Calculated properties

Compound, Space group, System, Theory, Remark, Result
hafnium carbide, #225, "F_i migration, at the energy minimum F displaces one C atom and sits on its lattice site", r2SCAN, not checked against measurements; reaching this path from the most stable site may cost more, migration barrier for diffusion in three dimensions (without zero-point energy) 2.75 eV; migration barrier for diffusion in three dimensions (with zero-point energy) 2.77 eV
tantalum, #136, He_i migration, RPBE on rescaled r2SCAN geometries, not checked against measurements, migration barrier for diffusion in three dimensions (without zero-point energy) 0.51 eV; migration barrier for diffusion in three dimensions (with zero-point energy from r2SCAN) 0.53 eV
iridium oxide, #136, Ar_i migration, r2SCAN+rVV10 on rescaled r2SCAN geometries, "not checked against measurements; the small cell strains the saddle, raising its energy", migration barrier for diffusion in three dimensions (without zero-point energy) 2.85 eV; migration barrier for diffusion in three dimensions (with zero-point energy from r2SCAN) 2.84 eV
cobalt monosilicide, #198, B_i migration, RPBE on rescaled r2SCAN geometries, not checked against measurements, migration barrier for diffusion in three dimensions (without zero-point energy) 1.42 eV; migration barrier for diffusion in three dimensions (with zero-point energy from r2SCAN) 1.38 eV
divanadium nitride, #162, F_i migration, r2SCAN, not checked against measurements; reaching this path from the most stable site may cost more, migration barrier for diffusion in three dimensions (without zero-point energy) 2.07 eV; migration barrier for diffusion in three dimensions (with zero-point energy) 2.10 eV
molybdenum disilicide, #139, O_i migration, PBEsol on rescaled r2SCAN geometries, not checked against measurements, migration barrier for diffusion in three dimensions (without zero-point energy) 1.04 eV; migration barrier for diffusion in three dimensions (with zero-point energy from r2SCAN) 1.01 eV
W, Pm-3n, C migration by the interstitial mechanism, r2SCAN, this method missed its lab check on diffusivities, migration barrier for diffusion in three dimensions (without zero-point energy) 0.81 eV; migration barrier for diffusion in three dimensions (with zero-point energy) 0.78 eV
silver, #225, N_i migration, r2SCAN, this method missed its lab check on diffusivities, migration barrier for diffusion in three dimensions (without zero-point energy) 0.64 eV; migration barrier for diffusion in three dimensions (with zero-point energy) 0.63 eV
iridium monosilicide, #62, "P_i migration, at the energy minimum P displaces one Si atom and sits on its lattice site", r2SCAN, "not checked against measurements; the lowest interstitial has a host atom off its site, which may take a high barrier to reach; in the undisturbed crystal it would dissolve less, bind to vacancies more strongly and perhaps move faster; one hop wasn't confirmed by a DFT saddle, so a barrier may be higher", migration barrier for diffusion in three dimensions (without zero-point energy) 1.73 eV; migration barrier for diffusion in three dimensions (with zero-point energy) 1.72 eV
Ti2N, P42/mnm, B migration by the interstitial mechanism, r2SCAN+rVV10 on rescaled r2SCAN geometries, not checked against measurements, migration barrier for diffusion in three dimensions (without zero-point energy) 2.77 eV; migration barrier for diffusion in three dimensions (with zero-point energy from r2SCAN) 2.75 eV
WC, P-6m2, He migration by the interstitial mechanism, RPBE on rescaled r2SCAN geometries, not checked against measurements, migration barrier for diffusion in three dimensions (without zero-point energy) 1.75 eV; migration barrier for diffusion in three dimensions (with zero-point energy from r2SCAN) 1.74 eV
tantalum nitride, #187, "P_i migration, at the energy minimum P displaces one N atom and sits on its lattice site", RPBE on rescaled r2SCAN geometries, "not checked against measurements; the small cell strains the interstitial, raising its energy; the small cell strains the saddle, raising its energy; a lower path may have been missed", migration barrier for diffusion in three dimensions (without zero-point energy) 5.47 eV; migration barrier for diffusion in three dimensions (with zero-point energy from r2SCAN) 5.46 eV
vanadium nitride, #187, "F_i migration, the diffusing fluorine pushes a host nitrogen atom off its site and takes its place along the way", r2SCAN, not checked against measurements; a lower path may have been missed, migration barrier for diffusion in three dimensions (without zero-point energy) 4.05 eV; migration barrier for diffusion in three dimensions (with zero-point energy) 4.00 eV
trimolybdenum silicide, #223, B_i migration, r2SCAN+rVV10 on rescaled r2SCAN geometries, not checked against measurements, migration barrier for diffusion in three dimensions (without zero-point energy) 0.38 eV; migration barrier for diffusion in three dimensions (with zero-point energy from r2SCAN) 0.34 eV
hafnium, #194, F_i migration, PBEsol on rescaled r2SCAN geometries, not checked against measurements, migration barrier for diffusion in three dimensions (without zero-point energy) 1.39 eV; migration barrier for diffusion in three dimensions (with zero-point energy from r2SCAN) 1.40 eV
titanium disilicide, #63, He_i migration, PBEsol on rescaled r2SCAN geometries, not checked against measurements; reaching this path from the most stable site may cost more, migration barrier for diffusion in three dimensions (without zero-point energy) 1.63 eV; migration barrier for diffusion in three dimensions (with zero-point energy from r2SCAN) 1.57 eV